Simulation summary

## thermal atomic layer deposition of iridium on the Ir(111) surface with Ir(Me-amd)(CO)2 followed by HI and then H2, doses: 10 Pa for 2 s then 100 Pa for 10 s then 100 Pa for 10 s, with 5 s purges, Me-amd: N,N'-dimethylacetamidinate
a mean-field microkinetic model on RPBE//rev-vdW-DF2 (worse than guessing on published processes) results
remark: this model missed its lab check; the model has no sink for the precursor's carbon, so any that stays limits growth; self-limited growth, with solid C favoured; growth that counts as self-limited may still rise with the dose
net Ir growth per cycle (300 °C): 0.51 atoms/nm²
net Ir growth per cycle (400 °C): 0.68 atoms/nm²